DFT results

## (100) CaMgP surface (I4/mmm, #139), 4.1 Å film
HSE results
calculated energy band gap: 0.8 eV

## (100) ZnTa2O6 surface (Imm2, #44), 8.4 Å film
r²SCAN results
calculated lowest direct bandgap: 3.774 eV
measured: bulk ZnTa2O6 (Pbcn): band gap 4.36 eV

## Ca2LaAu2 (P4/mbm, #127)
PET-OMat-S (machine-learned potential) results
ΔH_f: -0.7 eV atom⁻¹

## TaNbCo3Al3 (P4mm, #99), Ni_Co defect (next to 4 Al, 4 Co and 4 Ta), 1 in 12
r²SCAN+rVV10 results
electronic density of states near the Fermi level (within about 0.4 eV): 0.617 states/eV per atom
degree of spin polarisation around E_F: -8.80 %
net μ_spin per cell: 13.06 Bohr magnetons
largest local magnetic moment (spin contribution): 1.456 Bohr magnetons

## Zr3NbPd2, (110) film, about 10 Å thick ({110} on the underlying cubic axes), with Pt for the outermost Pd
GGA-PBEsol results
electronic density of states near the Fermi level (within about 0.2 eV): 1.253 states/eV per atom

## Sc2PdAu (P4/mmm, #123)
HISS results
remark: doubtful
electronic density of states near the Fermi level (within about 0.2 eV): 0.476 states/eV per atom

## Hf2Ta3Nb2C7 (R-3m, #166)
HLE17 results
electronic density of states near the Fermi level (within about 0.4 eV): 0.317 states/eV per atom

## Pd2AuSn (P4/mmm, #123), O_i× defect, 32-atom cell
r²SCAN results
electronic density of states near the Fermi level (within about 0.4 eV): 0.387 states/eV per atom

## Mg5Pt20Zn13Sn2 (C2/m, #12), middle pair
GGA-PBEsol results
remark: doubtful
E(pair) − E(isolated defects): 0.017 eV

## NbCu2 (P6/mmm), (11-20) surface, 6.4 Å film
r²SCAN+SOC results
electron work function: 4.8 eV

## NiAu3 (I4/mmm, #139), Pd_Au defect (site 3 of 3), 16.7% Pd
r²SCAN results
electronic density of states near the Fermi level (within about 0.4 eV): 1.230 states/eV per atom

## TiMoNi2Al4 (Pmm2, #25)
r²SCAN results
lattice constant a: 2.814 Å
unit cell dimension b: 4.338 Å
lattice constant c: 9.046 Å